[DFT-PBEsol] orthorhombic V4CN3 (Pmm2): energy of formation = -1.08 eV/atom
[DFT-PBEsol] trigonal Ga2BSb3 (P3m1): energy of formation = 0.19 eV/atom
[DFT-PBEsol] orthorhombic Ba2Y2Ag2S4TeSe (Amm2): energy of formation = -1.57 eV/atom
[DFT (r2SCAN)] tetragonal CaCd3Zn (I4mm): energy of formation = -0.22 eV/atom
[DFT-PBEsol] CdZn7S5Se3 (P3m1): energy of formation = -0.72 eV/atom
[hybrid DFT (HSE06)] orthorhombic CdMg3Te4 (Pmm2): energy of formation = -0.93 eV/atom
[PET-OMat-S (machine-learned potential)] orthorhombic TaTi2MoP4 (Pmm2): energy of formation = -0.92 eV/atom
[DFT (r2SCAN)] tetragonal MgCdHg2S4 (I-42m): energy of formation = -0.73 eV/atom